Calculated properties

compound, space group, functional, result
quadruple perovskite CaCu3Fe4O12, Im-3, DFT-r2SCAN, formation energy -1.46 eV per atom
Cs2SiSe3, "C2/m, no. 12", HSEsol, volume 36.4 Å³ per atom
VCdCuO4, "Cmcm, no. 63", DFT-r2SCAN, calculated least direct gap 1.27 eV
(HCl)(C6HO2Cl3), P1, r2SCAN+D4, volume 15.9 Å³ per atom